When RuZr₅Sb₂ (I4/mcm) is calculated with DFT (r2SCAN), the volumetric mass density is 7.66 g cm⁻³, the energy above the convex hull of competing phases is 74 meV atom⁻¹, the cohesive energy is 5.64 eV atom⁻¹ and the total DOS at the Fermi energy is 0.96 per eV per atom.
We ran DFT (r2SCAN) on Zr₂CO (P6₃/mmc) and found that its volumetric mass density is 6.82 g cm⁻³, its energy above the convex hull of competing phases is 80 meV atom⁻¹, its cohesive energy is 7.37 eV atom⁻¹ and its total DOS at the Fermi energy is 0.23 per eV per atom.
We ran DFT (PBEsol) on HfY₁₀N₁₂ (I4mm) and found that its volumetric mass density is 6.24 g cm⁻³, its energy above the convex hull of competing phases is 38 meV atom⁻¹ and its total DOS at the Fermi energy is 0.12 per eV per atom.
When Al₂₅Cu₆Co₂₁Ge₂ (Cmmm) is calculated with DFT (r2SCAN), the volumetric mass density is 6.39 g cm⁻³, the energy above the convex hull of competing phases is 25 meV atom⁻¹, the cohesive energy is 4.52 eV atom⁻¹ and the total DOS at the Fermi energy is 0.27 per eV per atom.